HSE06 hybrid DFT run on C15 NbCo2, Cd_Nb, 1 in 8 finished: DOS near EF (about ±0.4 eV) = 0.460 states/eV per atom, spin polarization around the Fermi energy = -0.14 %, net spin magnetisation per cell = 35.92 μB, largest single-site spin moment (m_max) = 2.207 μB
PET-OMat-S (machine-learned potential) run on orthorhombic Ru1 Si2 Ti1 V1 (Pmc2_1) finished: B0 = 175 GPa
r2SCAN+rVV10 run on monoclinic I2 O4 Pb3 Te1 (C2), neutral V_Pb (site 3 of 3), 30-atom cell, from the pure elements finished: formation energy E_f = 4.48 eV
DFT (PBEsol) run on orthorhombic Ag1 Au5 Pd2 (Pbam), Cd_Au (site 1 of 3), 1 in 20 finished: DOS near EF (about ±0.4 eV) = 0.339 states/eV per atom
HSE06 hybrid DFT run on rhombohedral Ni1 O2 Pt1 (R-3m), (11-20) slab, 5.7 Å film (remark: not the ground state) finished: net spin moment = 0.25 μB/atom
HSE06 hybrid DFT run on orthorhombic Eu1 Fe1 O3 (Pnma), (1 0 0) slab, 5.3 Å film (remark: not the ground state; doubtful: it includes the strain energy of another functional's geometry) finished: surface energy σ = 0.80 J m⁻²
rev-vdW-DF2 run on La2AsSb (P63/mmc), neutral La vacancy, 32-atom cell, from the pure elements (remark: doubtful: it includes the strain energy of another functional's geometry) finished: formation energy E_f = 5.56 eV
DFT-LDA run on monoclinic As1 B7 P4 Sb2 (Cm), neutral V_Sb (site 1 of 2), 28-atom cell, from the pure elements (remark: doubtful: it includes the strain energy of another functional's geometry) finished: formation energy E_f = 4.20 eV